First-principles data

CdAsP (I2_12_12_1) / PET-OMat-S+D3(BJ) (machine-learned potential) / Voigt–Reuss–Hill shear modulus: 22.84 GPa / E_Hill: 57.98 GPa / mixing energy relative to CdAs2 and CdP2 in the I4122 structure: 19.78 meV atom⁻¹ / isotropic Poisson ratio (VRH): 0.269 / longitudinal sound speed in the polycrystalline material: 3.729 km/s / polycrystalline transverse sound velocity: 2.095 km/s
HfZrN2 (001) surface (I4_1/amd), 4.6 Å thick film / DFT (r2SCAN) (remark: doubtful: it includes the strain energy of another functional's geometry) / surface energy γ: 1.69 J/m²
Mg3SSeTe (11-20) surface (P3m1), 4.2 Å thick film / DFT-PBEsol / IP: 6.19 eV
Li3Al2, (10-11) film, about 11 Å thick ({411} on the underlying cubic axes), with Zn for the outermost Li / PBE+D3 / DOS within ~0.2 eV of EF: 0.247 states/eV per atom
Sn2GeSi (010) surface (Cm), 8.2 Å thick film / DFT (LDA) / vacuum work function: 4.55 eV
InSbSeTe2 (R3m), freestanding sheet, N = 2 layers / DFT (LDA) (remark: doubtful) / IP: 4.77 eV
C15 Au2Bi / LAK / DOS within ~0.4 eV of EF: 0.273 states/eV per atom
GaAlN2 (11-20) surface (P3m1), 4.7 Å thick film / PBE+D3(BJ) / electron affinity: 3.82 eV
TiPt2S2Se4 (Cm), freestanding sheet, 1-layer slab / PBE+D3(BJ) / cleavage energy: 0.53 J/m²
GaAlNAs (11-20) surface (R3m), 3.6 Å thick film / DFT-PBEsol / IP: 5.66 eV
t-zirconium(IV) oxide / r2SCAN+rVV10 / theoretical lowest direct bandgap: 4.689 eV [experiment: ZrO2 (tetragonal, P42/nmc): smallest direct gap 5.87 eV (film, nanostructure, 5 nm layers in Al2O3 nanolaminate, Al2O3 absorption subtracted, optical transmission and reflection)]
strontium disilicide (R-3m), neutral Si monovacancy (V_Si), in the silicon-rich limit, using a cell of 36 atoms / DFT (r2SCAN) (remark: doubtful: it includes the strain energy of another functional's geometry) / E_f: 2.69 eV
orthorhombic palladium monogermanide / DFT-PBE / E_form: -0.45 eV/atom
Co2Ag2Al3 (Cm), (010) surface, 4.3 Å film / SCAN / theoretical band gap: 0.00 eV
TiVSi4 (110) surface (F222), 6.1 Å thick film / DFT-PBE / surface energy γ: 2.34 J/m²
AlB2-type CrB2 (P6/mmm), (11-20) surface, 4.4 Å film / CHGNet 0.3.0 (machine-learned potential) / surface energy γ: 1.51 J/m²